Calculated properties

Crystal; Symmetry; System; Theory; Remark; Result
monoclinic intermetallic Y6Ag4AlGa; C2/m; -; r²SCAN+rVV10; -; density of states N(E) averaged over approximately E_F ± 0.4 eV 0.725 states/eV per atom
orthorhombic intermetallic Ta3W2Mo; Cmmm; +0.5% biaxial strain in the (100) plane; r2SCAN; -; "density of states N(E) averaged over approximately E_F ± 0.4 eV 0.756 states/eV per atom; avg. in-plane stress (+ = tension) 1.189 GPa"
monoclinic niobium oxide (Nb12O29); C2/m; +1.6% biaxial strain in the (100) plane; vdW-DF3-opt2; -; density of states N(E) averaged over approximately E_F ± 0.4 eV 0.179 states/eV per atom
Ca4CoNi3Ga8; Cm; on the lattice of Ba4CoNi3Ga8; r²SCAN+rVV10; -; density of states N(E) averaged over approximately E_F ± 0.4 eV 0.576 states/eV per atom
monoclinic hafnium vanadium platinum selenide (HfVPt2Se8); P2/m; no spin; r²SCAN+D3(BJ); -; "density of states N(E) averaged over approximately E_F ± 0.4 eV 0.403 states/eV per atom; total energy referenced to the ferromagnetically initialised calculation 405.7 meV per V atom"
triclinic silver(II) hexafluoroantimonate; P-1; -; r²SCAN+D4; doubtful: the average over energy may be far from the value at the Fermi level itself, and can even change the other way; density of states N(E) averaged over approximately E_F ± 0.4 eV 0.209 states/eV per atom
triclinic intermetallic Pd8Ni3Pt; P1; -0.8% uniaxial strain along [100]; PBEsol; -; "density of states N(E) averaged over approximately E_F ± 0.4 eV 1.600 states/eV per atom; spin polarization near the Fermi level -42.53 %; max. atomic spin moment m_s 0.937 μB; strain energy 0.392 meV per atom; axial stress under uniaxial loading (tensile positive) -1.094 GPa"
monoclinic Si5Ge6C; Pm; at 1.5 GPa; rev-vdW-DF2; -; density of states N(E) averaged over approximately E_F ± 0.4 eV 0.075 states/eV per atom